Relaxed structures from a DFT study of the reaction O-H* + InMe3 → O-InMe2* + CH4 (first ligand exchange) on hydroxylated wurtzite ZnO(10-10), with 3.0 terminal OH, 3.0 bridging OH and 3.0 H2O per nm²

They can include metastable forms and reference structures, such as a clean host or a free molecule. Learned potentials proposed many of the starting structures, and made any amorphous part.

A slab (C3H41InO80Zn64), relaxed in r2SCAN+rVV10 with the first 88 atoms held:
189
Lattice="12.9027 0 0 0 10.3924 0 0 0 30" pbc="T T F"
H 1.854 4.167 6.003
H 8.318 4.17 6.008
H 1.847 9.373 6
H 8.319 9.37 6.008
H 6.069 4.037 6.57
H 12.515 4.037 6.569
H 6.075 9.238 6.571
H 12.517 9.236 6.568
O 1.286 4.003 6.761
O 5.088 4.026 6.765
O 7.744 4.007 6.762
O 11.533 4.026 6.764
O 1.282 9.206 6.76
O 5.092 9.226 6.764
O 7.747 9.205 6.763
O 11.533 9.224 6.76
H 4.942 3.122 7.176
H 11.389 3.121 7.174
H 4.946 8.321 7.171
H 11.388 8.32 7.169
H 1.544 2.453 7.562
H 7.999 2.456 7.565
H 1.546 7.647 7.561
H 8.002 7.651 7.565
O 4.84 1.925 8.349
O 11.291 1.925 8.347
Zn 1.596 5.087 8.326
Zn 8.048 5.091 8.327
O 4.841 7.121 8.347
O 11.292 7.121 8.347
Zn 1.595 10.286 8.326
Zn 8.048 10.287 8.33
Zn 4.858 0.016 8.387
Zn 11.307 0.016 8.384
O 1.598 1.899 8.387
O 8.049 1.902 8.389
Zn 4.857 5.212 8.388
Zn 11.308 5.212 8.388
O 1.599 7.095 8.386
O 8.051 7.097 8.39
Zn 3.285 2.573 9.286
Zn 6.37 2.577 9.334
Zn 9.738 2.574 9.289
Zn 12.822 2.575 9.333
O 3.223 4.545 9.29
O 9.675 4.546 9.292
Zn 3.287 7.769 9.285
Zn 6.372 7.772 9.333
Zn 9.739 7.77 9.288
Zn 12.823 7.772 9.332
O 3.223 9.742 9.289
O 9.676 9.742 9.292
O 0.008 4.541 9.365
O 6.46 4.542 9.366
O 0.007 9.737 9.365
O 6.46 9.737 9.367
O 3.217 1.942 11.145
O 9.669 1.943 11.146
O 3.217 7.139 11.144
O 9.669 7.139 11.147
O 0 1.941 11.18
O 6.451 1.942 11.181
Zn 0.002 5.164 11.217
Zn 3.221 5.161 11.169
Zn 6.453 5.164 11.218
Zn 9.673 5.161 11.171
O 0 7.138 11.18
O 6.451 7.138 11.181
Zn 0.001 10.359 11.217
Zn 3.221 10.357 11.169
Zn 6.452 10.36 11.218
Zn 9.673 10.357 11.171
Zn 1.617 2.58 12.08
Zn 4.825 2.575 12.082
Zn 8.068 2.58 12.08
Zn 11.278 2.576 12.082
O 1.624 4.546 12.136
O 4.824 4.545 12.131
O 8.075 4.546 12.136
O 11.277 4.545 12.132
Zn 1.617 7.776 12.079
Zn 4.826 7.771 12.081
Zn 8.068 7.777 12.08
Zn 11.279 7.772 12.082
O 1.623 9.742 12.136
O 4.824 9.74 12.131
O 8.075 9.743 12.136
O 11.276 9.74 12.132
O 1.597 1.964 13.953
O 4.839 1.96 13.956
O 8.049 1.965 13.953
O 11.298 1.961 13.959
Zn 1.61 5.193 13.986
Zn 4.838 5.182 13.986
Zn 8.057 5.192 13.983
Zn 11.296 5.193 13.977
O 1.586 7.161 13.956
O 4.838 7.154 13.951
O 8.058 7.159 13.95
O 11.298 7.162 13.962
Zn 1.609 10.386 13.991
Zn 4.837 10.379 13.985
Zn 8.056 10.388 13.988
Zn 11.297 10.38 13.986
Zn 0.002 2.569 14.924
Zn 3.216 2.583 14.884
Zn 6.445 2.578 14.916
Zn 9.669 2.57 14.876
O 9.681 4.547 14.894
O 3.217 4.556 14.903
O 6.456 4.555 14.918
O 12.898 4.552 14.932
Zn 3.214 7.779 14.877
Zn 6.448 7.775 14.904
Zn 9.672 7.795 14.88
Zn 12.898 7.789 14.938
O 0.004 9.765 14.938
O 3.22 9.752 14.903
O 6.453 9.753 14.92
O 9.672 9.765 14.902
O 3.202 1.955 16.726
O 9.665 1.96 16.731
Zn 9.663 5.233 16.698
O 3.209 7.154 16.717
O 9.65 7.171 16.725
O 6.447 1.955 16.788
O 12.898 1.968 16.809
Zn 0.015 5.231 16.752
Zn 3.311 5.193 16.755
Zn 6.381 5.184 16.779
O 6.445 7.153 16.768
O 12.897 7.175 16.819
Zn 3.298 10.384 16.754
Zn 6.38 10.376 16.782
Zn 9.751 10.37 16.758
Zn 12.839 10.367 16.811
Zn 11.268 2.538 17.719
Zn 4.812 2.618 17.705
O 1.618 4.508 17.692
O 4.841 4.523 17.719
O 8.076 4.502 17.684
O 11.281 4.517 17.681
Zn 4.82 7.818 17.696
O 1.626 9.71 17.702
O 4.834 9.727 17.724
O 8.067 9.708 17.696
O 11.279 9.722 17.736
Zn 1.629 2.509 17.795
Zn 8.061 2.503 17.766
Zn 1.635 7.713 17.797
Zn 8.051 7.708 17.771
Zn 11.253 7.804 17.8
H 1.709 5.088 18.509
H 8.089 5.092 18.503
H 11.205 5.139 18.485
H 1.672 10.254 18.536
H 8.115 10.262 18.521
H 4.734 0.532 18.92
H 4.799 5.738 18.922
H 11.176 0.521 18.979
O 10.972 6.523 19.247
O 1.94 1.41 19.333
O 4.586 1.437 19.321
O 8.382 1.419 19.324
O 2.033 6.549 19.271
O 8.262 6.533 19.272
O 4.64 6.642 19.317
O 11.012 1.432 19.359
H 9.998 6.528 19.422
H 3.602 1.445 19.52
H 10.022 1.441 19.536
H 3.646 6.629 19.489
H 12.885 8.856 19.838
H 1.396 1.58 20.109
H 7.824 1.578 20.09
H 0.105 4.393 20.145
H 1.497 6.677 20.062
H 7.749 6.701 20.068
C 0.101 8.572 20.892
H 1.169 8.576 21.124
C 0.126 4.76 21.177
In 11.943 6.674 21.277
H 1.17 4.819 21.489
H 12.533 9.361 21.482
H 12.528 4.019 21.802
H 9.495 7.631 22.081
H 9.515 5.873 22.304
C 10.097 6.788 22.426
H 10.287 6.926 23.491

A slab (C3H41InO80Zn64), relaxed in r2SCAN+rVV10 with the first 88 atoms held:
189
Lattice="12.9027 0 0 0 10.3924 0 0 0 30" pbc="T T F"
H 1.854 4.167 6.003
H 8.318 4.17 6.008
H 1.847 9.373 6
H 8.319 9.37 6.008
H 6.069 4.037 6.57
H 12.515 4.037 6.569
H 6.075 9.238 6.571
H 12.517 9.236 6.568
O 1.286 4.003 6.761
O 5.088 4.026 6.765
O 7.744 4.007 6.762
O 11.533 4.026 6.764
O 1.282 9.206 6.76
O 5.092 9.226 6.764
O 7.747 9.205 6.763
O 11.533 9.224 6.76
H 4.942 3.122 7.176
H 11.389 3.121 7.174
H 4.946 8.321 7.171
H 11.388 8.32 7.169
H 1.544 2.453 7.562
H 7.999 2.456 7.565
H 1.546 7.647 7.561
H 8.002 7.651 7.565
O 4.84 1.925 8.349
O 11.291 1.925 8.347
Zn 1.596 5.087 8.326
Zn 8.048 5.091 8.327
O 4.841 7.121 8.347
O 11.292 7.121 8.347
Zn 1.595 10.286 8.326
Zn 8.048 10.287 8.33
Zn 4.858 0.016 8.387
Zn 11.307 0.016 8.384
O 1.598 1.899 8.387
O 8.049 1.902 8.389
Zn 4.857 5.212 8.388
Zn 11.308 5.212 8.388
O 1.599 7.095 8.386
O 8.051 7.097 8.39
Zn 3.285 2.573 9.286
Zn 6.37 2.577 9.334
Zn 9.738 2.574 9.289
Zn 12.822 2.575 9.333
O 3.223 4.545 9.29
O 9.675 4.546 9.292
Zn 3.287 7.769 9.285
Zn 6.372 7.772 9.333
Zn 9.739 7.77 9.288
Zn 12.823 7.772 9.332
O 3.223 9.742 9.289
O 9.676 9.742 9.292
O 0.008 4.541 9.365
O 6.46 4.542 9.366
O 0.007 9.737 9.365
O 6.46 9.737 9.367
O 3.217 1.942 11.145
O 9.669 1.943 11.146
O 3.217 7.139 11.144
O 9.669 7.139 11.147
O 0 1.941 11.18
O 6.451 1.942 11.181
Zn 0.002 5.164 11.217
Zn 3.221 5.161 11.169
Zn 6.453 5.164 11.218
Zn 9.673 5.161 11.171
O 0 7.138 11.18
O 6.451 7.138 11.181
Zn 0.001 10.359 11.217
Zn 3.221 10.357 11.169
Zn 6.452 10.36 11.218
Zn 9.673 10.357 11.171
Zn 1.617 2.58 12.08
Zn 4.825 2.575 12.082
Zn 8.068 2.58 12.08
Zn 11.278 2.576 12.082
O 1.624 4.546 12.136
O 4.824 4.545 12.131
O 8.075 4.546 12.136
O 11.277 4.545 12.132
Zn 1.617 7.776 12.079
Zn 4.826 7.771 12.081
Zn 8.068 7.777 12.08
Zn 11.279 7.772 12.082
O 1.623 9.742 12.136
O 4.824 9.74 12.131
O 8.075 9.743 12.136
O 11.276 9.74 12.132
O 8.047 7.157 13.944
O 11.29 7.153 13.947
O 1.61 1.963 13.954
O 4.832 1.958 13.958
O 8.047 1.964 13.951
O 11.294 1.96 13.955
Zn 1.617 5.192 13.989
Zn 4.831 5.187 13.986
Zn 8.057 5.19 13.985
Zn 11.292 5.182 13.98
O 1.62 7.161 13.96
O 4.823 7.161 13.97
Zn 1.623 10.385 13.991
Zn 4.828 10.375 13.988
Zn 8.06 10.389 13.987
Zn 11.293 10.382 13.983
Zn 0.003 2.57 14.912
Zn 3.218 2.595 14.891
Zn 6.444 2.573 14.912
Zn 9.668 2.58 14.873
O 0.005 4.547 14.905
O 3.22 4.573 14.939
O 6.448 4.55 14.911
O 9.671 4.552 14.892
Zn -0.001 7.79 14.88
Zn 3.215 7.766 14.94
Zn 6.449 7.786 14.898
Zn 9.666 7.783 14.863
O 3.22 9.74 14.929
O 0.007 9.765 14.921
O 6.452 9.762 14.92
O 9.673 9.754 14.9
O 3.213 1.97 16.739
O 9.659 1.961 16.722
Zn 9.745 5.186 16.733
Zn 12.828 5.191 16.748
O 9.658 7.148 16.704
O 12.883 7.158 16.734
Zn 9.75 10.389 16.748
Zn 3.301 0.003 16.773
Zn 6.394 0 16.781
O 6.446 1.973 16.794
O 12.899 1.962 16.791
Zn 3.291 5.187 16.798
Zn 6.4 5.185 16.76
O 3.2 7.159 16.832
O 6.463 7.156 16.759
Zn 12.839 10.383 16.786
Zn 4.821 2.628 17.721
Zn 11.267 2.628 17.697
O 1.599 4.507 17.698
O 4.853 4.545 17.739
O 8.073 4.516 17.687
O 11.286 4.54 17.712
Zn 4.857 7.841 17.709
Zn 11.261 7.83 17.651
O 1.618 9.71 17.708
O 4.848 9.741 17.726
O 8.073 9.702 17.688
O 11.285 9.734 17.723
Zn 1.615 2.496 17.778
Zn 8.073 2.511 17.766
Zn 1.569 7.709 17.782
Zn 8.075 7.692 17.757
H 1.518 5.033 18.53
H 8.142 5.086 18.503
H 1.664 10.258 18.538
H 8.122 10.255 18.513
H 4.99 5.657 18.843
H 11.192 5.699 18.824
H 11.183 0.546 18.916
H 4.745 0.547 18.955
O 1.934 1.42 19.335
O 8.38 1.419 19.32
O 4.596 1.455 19.342
O 11.03 1.451 19.317
O 5.133 6.577 19.265
O 8.45 6.614 19.309
O 11.101 6.607 19.269
O 1.2 6.638 19.362
H 3.616 1.463 19.548
H 10.048 1.457 19.512
H 10.133 6.645 19.521
H 0.256 6.68 19.575
H 3.448 8.807 19.815
H 4.521 6.654 20.014
H 7.832 6.728 20.036
H 1.388 1.594 20.106
H 7.812 1.578 20.079
H 3.334 4.476 20.169
C 3.413 8.6 20.892
C 3.311 4.84 21.201
H 4.445 8.58 21.253
In 2.257 6.771 21.352
H 2.918 9.455 21.359
H 4.339 4.854 21.57
H 2.763 4.105 21.795
H 12.816 7.812 22.328
H 12.772 6.052 22.509
C 0.499 6.937 22.612
H 0.771 7.039 23.664

A slab (C3H41InO80Zn64), relaxed in r2SCAN+rVV10 with the first 88 atoms held:
189
Lattice="12.9027 0 0 0 10.3924 0 0 0 30" pbc="T T F"
H 1.854 4.167 6.003
H 8.318 4.17 6.008
H 1.847 9.373 6
H 8.319 9.37 6.008
H 6.069 4.037 6.57
H 12.515 4.037 6.569
H 6.075 9.238 6.571
H 12.517 9.236 6.568
O 1.286 4.003 6.761
O 5.088 4.026 6.765
O 7.744 4.007 6.762
O 11.533 4.026 6.764
O 1.282 9.206 6.76
O 5.092 9.226 6.764
O 7.747 9.205 6.763
O 11.533 9.224 6.76
H 4.942 3.122 7.176
H 11.389 3.121 7.174
H 4.946 8.321 7.171
H 11.388 8.32 7.169
H 1.544 2.453 7.562
H 7.999 2.456 7.565
H 1.546 7.647 7.561
H 8.002 7.651 7.565
O 4.84 1.925 8.349
O 11.291 1.925 8.347
Zn 1.596 5.087 8.326
Zn 8.048 5.091 8.327
O 4.841 7.121 8.347
O 11.292 7.121 8.347
Zn 1.595 10.286 8.326
Zn 8.048 10.287 8.33
Zn 4.858 0.016 8.387
Zn 11.307 0.016 8.384
O 1.598 1.899 8.387
O 8.049 1.902 8.389
Zn 4.857 5.212 8.388
Zn 11.308 5.212 8.388
O 1.599 7.095 8.386
O 8.051 7.097 8.39
Zn 3.285 2.573 9.286
Zn 6.37 2.577 9.334
Zn 9.738 2.574 9.289
Zn 12.822 2.575 9.333
O 3.223 4.545 9.29
O 9.675 4.546 9.292
Zn 3.287 7.769 9.285
Zn 6.372 7.772 9.333
Zn 9.739 7.77 9.288
Zn 12.823 7.772 9.332
O 3.223 9.742 9.289
O 9.676 9.742 9.292
O 0.008 4.541 9.365
O 6.46 4.542 9.366
O 0.007 9.737 9.365
O 6.46 9.737 9.367
O 3.217 1.942 11.145
O 9.669 1.943 11.146
O 3.217 7.139 11.144
O 9.669 7.139 11.147
O 0 1.941 11.18
O 6.451 1.942 11.181
Zn 0.002 5.164 11.217
Zn 3.221 5.161 11.169
Zn 6.453 5.164 11.218
Zn 9.673 5.161 11.171
O 0 7.138 11.18
O 6.451 7.138 11.181
Zn 0.001 10.359 11.217
Zn 3.221 10.357 11.169
Zn 6.452 10.36 11.218
Zn 9.673 10.357 11.171
Zn 1.617 2.58 12.08
Zn 4.825 2.575 12.082
Zn 8.068 2.58 12.08
Zn 11.278 2.576 12.082
O 1.624 4.546 12.136
O 4.824 4.545 12.131
O 8.075 4.546 12.136
O 11.277 4.545 12.132
Zn 1.617 7.776 12.079
Zn 4.826 7.771 12.081
Zn 8.068 7.777 12.08
Zn 11.279 7.772 12.082
O 1.623 9.742 12.136
O 4.824 9.74 12.131
O 8.075 9.743 12.136
O 11.276 9.74 12.132
O 1.598 1.962 13.952
O 4.847 1.958 13.956
O 8.045 1.964 13.954
O 11.29 1.96 13.956
Zn 1.605 5.192 13.984
Zn 4.848 5.186 13.982
Zn 8.059 5.189 13.992
Zn 11.287 5.182 13.984
O 1.601 7.16 13.951
O 4.849 7.159 13.96
O 8.047 7.158 13.953
O 11.294 7.154 13.953
Zn 1.608 10.386 13.988
Zn 4.847 10.378 13.986
Zn 8.057 10.387 13.992
Zn 11.289 10.38 13.985
Zn 3.22 2.576 14.871
Zn 6.45 2.578 14.926
Zn 9.665 2.583 14.882
Zn 12.897 2.579 14.912
O 0.003 4.556 14.919
O 3.222 4.55 14.886
O 6.452 4.559 14.936
O 9.671 4.555 14.905
Zn 3.22 7.786 14.868
Zn 6.456 7.778 14.927
Zn 9.669 7.78 14.874
Zn 12.898 7.777 14.909
O 0.002 9.753 14.923
O 3.223 9.757 14.905
O 6.454 9.756 14.94
O 9.671 9.753 14.903
O 3.215 1.969 16.725
O 9.653 1.957 16.726
Zn 3.283 5.185 16.717
O 3.209 7.151 16.715
O 9.669 7.156 16.715
Zn 3.304 0.004 16.751
O 6.441 1.973 16.807
O 12.893 1.962 16.786
Zn 6.398 5.186 16.795
Zn 9.75 5.192 16.755
Zn 12.826 5.184 16.776
O 0.001 7.155 16.783
O 6.455 7.159 16.81
Zn 6.386 10.39 16.803
Zn 9.746 10.386 16.753
Zn 12.829 10.384 16.781
Zn 4.814 2.635 17.719
Zn 11.259 2.624 17.702
O 1.617 4.508 17.679
O 8.071 4.51 17.696
O 11.287 4.531 17.724
O 4.818 4.556 17.731
Zn 1.614 7.718 17.737
Zn 4.815 7.831 17.677
Zn 11.27 7.825 17.7
O 1.619 9.717 17.688
O 4.828 9.734 17.736
O 8.071 9.711 17.699
O 11.284 9.733 17.726
Zn 1.614 2.498 17.753
Zn 8.073 2.509 17.787
Zn 8.09 7.71 17.78
H 1.661 5.042 18.509
H 8.145 5.069 18.521
H 1.666 10.269 18.515
H 8.121 10.256 18.531
H 4.659 5.646 18.786
H 11.182 0.539 18.918
H 4.731 0.553 18.95
H 11.234 5.741 18.916
O 1.921 1.425 19.323
O 8.39 1.414 19.332
O 11.034 1.443 19.322
O 4.571 1.46 19.337
O 1.964 6.632 19.304
O 4.483 6.555 19.256
O 8.475 6.592 19.292
O 11.084 6.644 19.317
H 3.448 6.589 19.391
H 3.587 1.465 19.527
H 10.05 1.452 19.519
H 10.091 6.644 19.492
H 6.377 8.856 19.913
H 1.345 1.587 20.075
H 7.837 1.582 20.1
H 1.526 6.837 20.134
H 7.951 6.762 20.082
H 6.404 4.408 20.171
C 6.503 8.592 20.969
C 6.527 4.769 21.198
H 7.572 8.607 21.195
H 7.595 4.831 21.412
In 5.483 6.688 21.378
H 6.027 9.383 21.552
H 6.081 4.031 21.867
H 3.037 7.69 22.149
H 2.968 5.914 22.188
C 3.581 6.785 22.429
H 3.721 6.804 23.511

A slab (C3H41InO80Zn64), relaxed in r2SCAN+rVV10 with the first 88 atoms held:
189
Lattice="12.9027 0 0 0 10.3924 0 0 0 30" pbc="T T F"
H 1.854 4.167 6.003
H 8.318 4.17 6.008
H 1.847 9.373 6
H 8.319 9.37 6.009
H 6.069 4.037 6.57
H 12.515 4.037 6.569
H 6.075 9.238 6.571
H 12.516 9.236 6.568
O 1.286 4.004 6.761
O 5.088 4.026 6.765
O 7.744 4.007 6.762
O 11.533 4.026 6.764
O 1.282 9.206 6.76
O 5.092 9.226 6.764
O 7.748 9.205 6.763
O 11.533 9.224 6.76
H 4.942 3.122 7.176
H 11.389 3.121 7.174
H 4.946 8.321 7.171
H 11.388 8.32 7.169
H 1.544 2.453 7.562
H 7.999 2.456 7.565
H 1.546 7.647 7.561
H 8.002 7.651 7.565
O 4.84 1.925 8.349
O 11.291 1.925 8.347
Zn 1.596 5.087 8.326
Zn 8.048 5.091 8.327
O 4.842 7.121 8.347
O 11.292 7.121 8.347
Zn 1.596 10.286 8.326
Zn 8.048 10.287 8.33
Zn 4.858 0.016 8.388
Zn 11.308 0.016 8.384
O 1.598 1.9 8.387
O 8.049 1.902 8.39
Zn 4.858 5.212 8.388
Zn 11.308 5.212 8.388
O 1.599 7.095 8.386
O 8.051 7.097 8.39
Zn 3.285 2.573 9.286
Zn 6.37 2.577 9.334
Zn 9.738 2.574 9.288
Zn 12.822 2.575 9.333
O 3.223 4.545 9.29
O 9.675 4.546 9.292
Zn 3.287 7.769 9.285
Zn 6.372 7.772 9.333
Zn 9.739 7.77 9.288
Zn 12.823 7.772 9.332
O 3.223 9.742 9.289
O 9.676 9.742 9.292
O 0.008 4.541 9.365
O 6.46 4.542 9.366
O 0.007 9.737 9.365
O 6.46 9.737 9.367
O 3.217 1.942 11.145
O 9.669 1.943 11.146
O 3.217 7.139 11.144
O 9.669 7.139 11.147
O 0 1.941 11.18
O 6.451 1.942 11.182
Zn 0.002 5.164 11.217
Zn 3.221 5.161 11.169
Zn 6.453 5.164 11.218
Zn 9.673 5.161 11.171
O 0 7.138 11.18
O 6.451 7.138 11.181
Zn 0.001 10.359 11.217
Zn 3.221 10.357 11.169
Zn 6.452 10.36 11.218
Zn 9.673 10.357 11.171
Zn 1.617 2.58 12.08
Zn 4.825 2.576 12.082
Zn 8.068 2.58 12.08
Zn 11.278 2.576 12.082
O 1.624 4.546 12.136
O 4.824 4.545 12.131
O 8.075 4.546 12.136
O 11.277 4.545 12.132
Zn 1.617 7.776 12.079
Zn 4.826 7.771 12.081
Zn 8.068 7.777 12.08
Zn 11.279 7.772 12.082
O 1.624 9.742 12.136
O 4.824 9.74 12.131
O 8.075 9.743 12.136
O 11.276 9.74 12.132
O 8.048 7.156 13.943
O 11.29 7.153 13.946
O 1.61 1.963 13.954
O 4.832 1.958 13.958
O 8.047 1.963 13.951
O 11.295 1.96 13.955
Zn 1.617 5.191 13.989
Zn 4.831 5.187 13.986
Zn 8.057 5.189 13.985
Zn 11.291 5.182 13.981
O 1.62 7.16 13.959
O 4.824 7.161 13.969
Zn 1.622 10.385 13.991
Zn 4.828 10.375 13.988
Zn 8.059 10.389 13.987
Zn 11.292 10.382 13.983
Zn 0.003 2.569 14.913
Zn 3.218 2.594 14.893
Zn 6.443 2.572 14.914
Zn 9.668 2.579 14.874
O 0.005 4.545 14.905
O 6.449 4.55 14.912
O 3.221 4.572 14.938
O 9.671 4.551 14.892
Zn -0.001 7.788 14.88
Zn 3.215 7.765 14.939
Zn 6.45 7.786 14.896
Zn 9.666 7.781 14.864
O 3.221 9.739 14.928
O 0.007 9.763 14.919
O 6.451 9.762 14.922
O 9.672 9.753 14.9
O 3.214 1.969 16.74
O 9.659 1.959 16.722
Zn 9.745 5.184 16.735
Zn 12.828 5.189 16.749
O 9.659 7.146 16.704
O 12.884 7.156 16.734
Zn 9.749 10.387 16.748
Zn 3.301 0.003 16.771
Zn 6.391 -0.001 16.783
O 6.445 1.972 16.795
O 12.901 1.96 16.791
Zn 3.29 5.184 16.8
Zn 6.4 5.185 16.761
O 3.202 7.157 16.83
O 6.467 7.155 16.756
Zn 12.84 10.38 16.785
Zn 11.262 7.828 17.65
Zn 4.82 2.631 17.726
Zn 11.268 2.625 17.697
O 1.597 4.503 17.696
O 4.853 4.547 17.738
O 8.072 4.514 17.687
O 11.286 4.537 17.712
Zn 4.859 7.84 17.702
O 1.619 9.709 17.703
O 4.845 9.741 17.73
O 8.072 9.701 17.688
O 11.285 9.732 17.722
Zn 1.616 2.493 17.782
Zn 8.073 2.509 17.766
Zn 1.572 7.709 17.779
Zn 8.076 7.69 17.757
H 1.517 5.029 18.528
H 8.142 5.083 18.503
H 1.663 10.261 18.532
H 8.122 10.254 18.513
H 11.193 5.699 18.829
H 11.186 0.542 18.919
H 4.987 5.667 18.859
H 4.744 0.545 18.951
O 1.931 1.403 19.331
O 8.382 1.416 19.319
O 11.034 1.447 19.318
O 4.597 1.453 19.342
O 5.141 6.589 19.266
O 8.452 6.612 19.307
O 11.101 6.607 19.271
O 1.204 6.638 19.358
H 3.618 1.461 19.549
H 10.051 1.454 19.512
H 10.132 6.646 19.521
H 0.261 6.689 19.576
H 3.408 8.795 19.946
H 3.339 4.426 20.02
H 4.536 6.695 20.017
H 7.837 6.727 20.036
H 1.389 1.577 20.105
H 7.817 1.574 20.081
C 3.448 8.476 20.994
C 3.275 4.698 21.079
In 2.267 6.638 21.349
H 4.501 8.437 21.286
H 4.289 4.672 21.484
H 2.7 3.92 21.585
H 2.984 9.273 21.58
H 12.657 6.076 22.29
C 0.516 6.785 22.618
H 0.09 7.789 22.579
H 0.758 6.559 23.658

A slab (C2H37InO80Zn64), relaxed in r2SCAN+rVV10 with the first 88 atoms held:
184
Lattice="12.9027 0 0 0 10.3924 0 0 0 30" pbc="T T F"
H 1.854 4.167 6.003
H 8.318 4.17 6.008
H 1.847 9.373 6
H 8.319 9.37 6.008
H 6.069 4.037 6.57
H 12.515 4.037 6.569
H 6.075 9.238 6.571
H 12.517 9.236 6.568
O 1.286 4.003 6.761
O 5.088 4.026 6.765
O 7.744 4.007 6.762
O 11.533 4.026 6.764
O 1.282 9.206 6.76
O 5.092 9.226 6.764
O 7.747 9.205 6.763
O 11.533 9.224 6.76
H 4.942 3.122 7.176
H 11.389 3.121 7.174
H 4.946 8.321 7.171
H 11.388 8.32 7.169
H 1.544 2.453 7.562
H 7.999 2.456 7.565
H 1.546 7.647 7.561
H 8.002 7.651 7.565
O 4.84 1.925 8.349
O 11.291 1.925 8.347
Zn 1.596 5.087 8.326
Zn 8.048 5.091 8.327
O 4.841 7.121 8.347
O 11.292 7.121 8.347
Zn 1.595 10.286 8.326
Zn 8.048 10.287 8.33
Zn 4.858 0.016 8.387
Zn 11.307 0.016 8.384
O 1.598 1.899 8.387
O 8.049 1.902 8.389
Zn 4.857 5.212 8.388
Zn 11.308 5.212 8.388
O 1.599 7.095 8.386
O 8.051 7.097 8.39
Zn 3.285 2.573 9.286
Zn 6.37 2.577 9.334
Zn 9.738 2.574 9.289
Zn 12.822 2.575 9.333
O 3.223 4.545 9.29
O 9.675 4.546 9.292
Zn 3.287 7.769 9.285
Zn 6.372 7.772 9.333
Zn 9.739 7.77 9.288
Zn 12.823 7.772 9.332
O 3.223 9.742 9.289
O 9.676 9.742 9.292
O 0.008 4.541 9.365
O 6.46 4.542 9.366
O 0.007 9.737 9.365
O 6.46 9.737 9.367
O 3.217 1.942 11.145
O 9.669 1.943 11.146
O 3.217 7.139 11.144
O 9.669 7.139 11.147
O 0 1.941 11.18
O 6.451 1.942 11.181
Zn 0.002 5.164 11.217
Zn 3.221 5.161 11.169
Zn 6.453 5.164 11.218
Zn 9.673 5.161 11.171
O 0 7.138 11.18
O 6.451 7.138 11.181
Zn 0.001 10.359 11.217
Zn 3.221 10.357 11.169
Zn 6.452 10.36 11.218
Zn 9.673 10.357 11.171
Zn 1.617 2.58 12.08
Zn 4.825 2.575 12.082
Zn 8.068 2.58 12.08
Zn 11.278 2.576 12.082
O 1.624 4.546 12.136
O 4.824 4.545 12.131
O 8.075 4.546 12.136
O 11.277 4.545 12.132
Zn 1.617 7.776 12.079
Zn 4.826 7.771 12.081
Zn 8.068 7.777 12.08
Zn 11.279 7.772 12.082
O 1.623 9.742 12.136
O 4.824 9.74 12.131
O 8.075 9.743 12.136
O 11.276 9.74 12.132
O 1.604 1.963 13.953
O 4.84 1.961 13.957
O 8.048 1.963 13.952
O 11.292 1.959 13.956
Zn 1.616 5.192 13.988
Zn 4.84 5.179 13.989
Zn 8.054 5.19 13.99
Zn 11.287 5.184 13.98
O 1.608 7.161 13.955
O 4.839 7.153 13.959
O 8.046 7.158 13.95
O 11.287 7.155 13.952
Zn 1.616 10.386 13.989
Zn 4.839 10.38 13.985
Zn 8.057 10.386 13.989
Zn 11.289 10.381 13.983
Zn 0 2.575 14.908
Zn 3.22 2.593 14.881
Zn 6.448 2.581 14.918
Zn 9.666 2.582 14.875
O 0.002 4.552 14.909
O 3.22 4.566 14.923
O 6.453 4.558 14.933
O 9.672 4.554 14.901
Zn 3.226 7.77 14.898
Zn 6.445 7.774 14.92
Zn 9.662 7.78 14.872
Zn 12.899 7.785 14.887
O 3.223 9.743 14.907
O 0.004 9.76 14.924
O 6.452 9.753 14.924
O 9.672 9.753 14.905
O 3.21 1.951 16.722
O 9.663 1.962 16.725
Zn 9.744 5.188 16.744
O 9.663 7.152 16.718
O 6.454 1.95 16.789
O 12.895 1.969 16.791
Zn 3.316 5.199 16.78
Zn 6.376 5.198 16.797
Zn 12.827 5.186 16.754
O 3.211 7.163 16.764
O 6.45 7.167 16.79
O 12.884 7.156 16.756
Zn 3.311 10.381 16.75
Zn 6.387 10.369 16.787
Zn 9.748 10.39 16.751
Zn 12.831 10.391 16.782
Zn 4.822 2.618 17.695
Zn 11.265 2.636 17.699
O 1.608 4.506 17.682
O 4.838 4.518 17.728
O 8.072 4.515 17.694
O 11.288 4.548 17.729
Zn 1.603 7.722 17.706
Zn 11.263 7.835 17.669
O 1.618 9.721 17.693
O 4.836 9.739 17.742
O 8.075 9.703 17.696
O 11.286 9.741 17.733
Zn 1.624 2.493 17.756
Zn 8.069 2.509 17.759
Zn 8.071 7.691 17.766
Zn 4.832 7.824 17.782
H 1.581 5.022 18.518
H 8.14 5.07 18.516
H 1.669 10.264 18.524
H 8.123 10.259 18.518
H 4.746 0.539 18.907
H 11.183 0.551 18.917
H 11.213 5.724 18.86
H 4.824 5.796 18.991
O 1.945 1.433 19.33
O 4.604 1.442 19.325
O 8.383 1.428 19.326
O 11.032 1.454 19.325
O 8.447 6.624 19.327
O 11.111 6.628 19.303
O 1.498 6.687 19.369
O 4.732 6.703 19.365
H 3.623 1.456 19.522
H 10.048 1.464 19.514
H 10.136 6.658 19.53
H 0.621 6.757 19.767
H 1.399 1.608 20.101
H 7.805 1.586 20.076
H 7.842 6.759 20.062
H 3.509 9.37 20.483
H 3.216 4.061 20.582
In 3.183 6.735 20.837
C 3.156 8.815 21.354
C 3.067 4.684 21.467
H 2.143 9.144 21.591
H 2.089 4.462 21.894
H 3.834 4.429 22.198
H 3.807 9.045 22.197
